PtNi4CuAl6 [Pm], +1% uniaxial strain along [010]; PET-OMat-S (machine-learned potential); volume 12.7 A^3/atom
In2AlPAs2 [Cm]; DFT-LDA; volume 24.6 A^3/atom
SbGaP2 [P-4m2]; PET-MAD-S 1.6 (machine-learned potential); volume 24.7 A^3/atom
palladium nickel germanide (Pd5NiGe3) [Amm2], ε_biax = -0.8% in the (001) plane; r2SCAN meta-GGA; volume 14.5 A^3/atom
barium strontium titanium oxide (BaSrTi2O6) [Cm], ε_biax = -1% in the (001) plane; DFT (PBEsol); volume 12.2 A^3/atom
pyrochlore Y2Hf2O7 [Fd-3m], under uniaxial strain of -1% in the [001] direction; SevenNet-0 (machine-learned potential); volume 13.2 A^3/atom
Sb2SSeTe [R3m]; PBE+D3(BJ); volume 26.8 A^3/atom
Hg3CdS2Te2 [P4/mmm], pressurized to 6 GPa; DFT-LDA; volume 22.0 A^3/atom